First-principles data

GGA-PBEsol predicts that IrCo5 (Cmmm) has a unit cell dimension a of 3.546 angstrom, a lattice constant b of 10.52 angstrom, a c of 3.550 angstrom, a ρ_calc of 12.21 g/cm^3, an average distance from each atom to its closest neighbor of 2.456 angstrom and a minimum first-shell distance around Co of 2.429 angstrom.